Within optB88-vdW//r²SCAN+rVV10, the reaction Ru(EtCp)2 → C14H17Ru* + H* (by C-H scission; Ru(EtCp)2 = bis(ethylcyclopentadienyl)ruthenium) at a full inhibitor layer of benzaldehyde (bound by benzaldehyde → C7H5O* + ½ H2; 2.5 per nm²), less one molecule per cell, on bare ruthenium(0001) (1.57 nm² of surface per supercell) (remark: not checked against measurements) is found to have an E<sub>TS</sub> relative to the separated reactants of -0.34 eV, a ΔE‡ (from the adsorbed state) of 1.00 eV, an inhibitor-induced shift in transition-state energy (inhibited minus uninhibited surface, each at its best site) of 1.33 eV and a reaction energy from the separated reactants to the adsorbed products of -0.86 eV. Within r²SCAN+rVV10, the reaction Hf(NMe2)4 → C8H23HfN4* + H* (by C-H scission; Hf(NMe2)4 = tetrakis(dimethylamido)hafnium) at a full inhibitor layer of bis(dimethylamino)dimethylsilane (bound by SiMe2(NMe2)2 → SiC6H17N2* + ½ H2; 2.0 per nm²), less one molecule per cell, on bare molybdenum(110) (1.54 nm² of surface per supercell) (remark: not checked against measurements; an unconfirmed saddle; the inhibitors move aside, over an unknown barrier) is found to have an E<sub>TS</sub> relative to the separated reactants of -0.85 eV, a ΔE‡ (from the adsorbed state) of 0.58 eV and an inhibitor-induced shift in transition-state energy (inhibited minus uninhibited surface, each at its best site) of 2.40 eV. The reaction Ru(tmm)(CO)3 → Ru(tmm)(CO)2* + CO (Ru(tmm)(CO)3 = tricarbonyl(trimethylenemethane)ruthenium) at a full inhibitor layer of HCOOH (bound by HCOOH + OH* → CHO2* + H2O; 4.1 per nm²), less one molecule per cell, on amorphous SiO<sub>2</sub> with 4.1 OH/nm² (1.45 nm² of surface per supercell) was studied in r²SCAN+rVV10 (remark: not checked against measurements; one patch of a glass that a learned potential made; the slab has a lower form), where its E<sub>TS</sub> relative to the separated reactants equals 1.33 eV, its ΔE‡ (from the adsorbed state) equals 1.92 eV, its inhibitor-induced shift in transition-state energy (inhibited minus uninhibited surface, each at its best site) equals 0.29 eV, its reaction energy from the separated reactants to the adsorbed products equals 1.15 eV and its reaction energy between isolated reactants and isolated products equals 1.33 eV. The reaction Hf-O + NH3 → Hf-NH2 + H-O of one molecule with one Hf-O bond in HfO<sub>2</sub> (amorphous) (attack at the Hf of one HfO6 unit, 2.04 Å bond taken as typical, leaving O shared by 3 Hf at 103° and 140° to this bond) was studied in PBE0-D3(BJ) on r²SCAN+rVV10 geometries (remark: barely checked against measurements; a learned potential made the glass; other bonds change too; probably about 0.2 eV too low, to judge by coupled cluster on molecules; the search is unsure in glasses with a metal; the attacked bond doesn't fully break; counted from a lower form of the glass), where its relative TS energy ΔE<sub>TS</sub> (w.r.t. the gas-phase reactant and guest-free glass) equals 2.77 eV. Within rev-vdW-DF2//r²SCAN+rVV10, the reaction Mo(cht)(CO)3 → C10H7MoO3* + H* (by C-H scission; Mo(cht)(CO)3 = tricarbonyl(cycloheptatriene)molybdenum) at a full inhibitor layer of trimethoxy(propyl)silane (bound by Si(nPr)(OMe)3 → SiC5H13O2* + CH2O* + ½ H2; 2.0 per nm²) on bare tungsten(110) (1.48 nm² of surface per supercell) (remark: not checked against measurements; an unconfirmed saddle; the inhibitors move aside, over an unknown barrier) is found to have an E<sub>TS</sub> relative to the separated reactants of 1.52 eV, a ΔE‡ (from the adsorbed state) of 2.29 eV and an inhibitor-induced shift in transition-state energy (inhibited minus uninhibited surface, each at its best site) of 6.77 eV. Within HSE06-D3(BJ)//r²SCAN+rVV10, the reaction O-H* + MoO2Cl2 → O-MoO2Cl* + HCl at a full inhibitor layer of 2,2,6,6-tetramethyl-3,5-heptanedione (enol) (bound by Hthd + OH* → C11H19O2* + H2O; 1.8 per nm²), less one molecule per cell, on amorphous Al2O3 with 7.2 OH per nm² (1.11 nm² cell) (remark: not checked against measurements; one patch of a glass that a learned potential made; the slab has a lower form) is found to have an E<sub>TS</sub> relative to the separated reactants of -1.06 eV, a ΔE‡ (from the adsorbed state) of 0.74 eV, a reaction energy from the separated reactants to the adsorbed products of -1.43 eV and a reaction energy between isolated reactants and isolated products of -1.01 eV. Within PBE0-D3(BJ) on r²SCAN+rVV10 geometries, the reaction Si-C + H2O → Si-OH + H-C of one molecule with one Si-C bond in hydrogen-free a-SiOC containing 9 at.% carbon (Si<sub>42</sub>C<sub>10</sub>O<sub>64</sub> cell) (lowest among the bonds of this kind examined) (remark: barely checked against measurements; the glass is a bond-switching model; probably about 0.2 eV too low, to judge by coupled cluster on molecules) is found to have a relative TS energy ΔE<sub>TS</sub> (w.r.t. the gas-phase reactant and guest-free glass) of 0.40 eV. The reaction Si-N + NH3 → Si-NH2 + H-N of one molecule with one Si-N bond in amorphous SiBCN with 8% H (modelled as Si28B24N54C8H10) (at one 1.75 Å bond picked as typical, with the attacked Si bonded to 4 N, and the leaving N to 3 Si at angles of 99° and 125° to the bond) was studied in r²SCAN on r²SCAN+rVV10 geometries (remark: barely checked against measurements; the glass is a bond-switching model; this glass's gap and easiest reactions may be those of defects; probably about 0.2 eV too low, to judge by coupled cluster on molecules; the attacked bond doesn't fully break), where its relative TS energy ΔE<sub>TS</sub> (w.r.t. the gas-phase reactant and guest-free glass) equals 4.35 eV and its activation energy relative to the molecule's lowest-energy state next to the bond equals 4.74 eV. The reaction O-[C3H9Si]* + Ti(NMe2)4 → O-Ti(NMe2)3* + [C3H9Si]NMe2 (Ti(NMe2)4 = tetrakis(dimethylamido)titanium) at a full inhibitor layer of (dimethylamino)trimethylsilane (bound by SiMe3(NMe2) + H* → SiC3H9* + C2H7N; 3.4 per nm²) on amorphous TiO<sub>2</sub> with 4.1 OH/nm² (1.46 nm² of surface per supercell) was studied in HSE06-D3(BJ)//r²SCAN+rVV10 (remark: not checked against measurements; an unconfirmed saddle; one patch of a glass that a learned potential made), where its E<sub>TS</sub> relative to the separated reactants equals 1.62 eV and its ΔE‡ (from the adsorbed state) equals 2.33 eV. Within r²SCAN+rVV10, the reaction MoCl5 → MoCl4* + Cl* at a full inhibitor layer of acetylacetone (enol) (bound by Hacac → C5H7O2* + ½ H2; 2.7 per nm²), less one molecule per cell, on bare copper(111) (1.48 nm² of surface per supercell) (remark: not checked against measurements; an unconfirmed saddle) is found to have an E<sub>TS</sub> relative to the separated reactants of -3.98 eV, a ΔE‡ (from the adsorbed state) of 0.32 eV and an inhibitor-induced shift in transition-state energy (inhibited minus uninhibited surface, each at its best site) of -0.41 eV. The reaction RuEt(CO)2* + H2 → RuH(CO)2* + C2H6 (with further changes of bonds) on Si(100)-(2×1), with one H on each dimer atom, carrying the product of Si-H* + RuCpEt(CO)2 → Si-RuEt(CO)2* + CpH (1.18 nm² of surface per supercell) was studied in r²SCAN+rVV10 (remark: not checked against measurements; a lower path may exist), where its E<sub>TS</sub> relative to the separated reactants equals -0.06 eV. Within PBE0-D3(BJ) on r²SCAN+rVV10 geometries, the reaction P=O + H2O → P(OH)-OH of one molecule with one P=O bond in BPSG dielectric containing three boron and two phosphorus atoms per 14 silicon atoms (represented by Si<sub>28</sub>B<sub>6</sub>P<sub>4</sub>O<sub>75</sub>) (one typical site, bond length 1.45 Å, first shell of attacked P: O at 1.45, 1.56, 1.57, 1.61 Å, first shell of double-bonded O: 1 P) (remark: barely checked against measurements; the glass is a bond-switching model; probably about 0.2 eV too low, to judge by coupled cluster on molecules) is found to have a relative TS energy ΔE<sub>TS</sub> (w.r.t. the gas-phase reactant and guest-free glass) of 0.97 eV and an activation energy relative to the molecule's lowest-energy state next to the bond of 1.56 eV.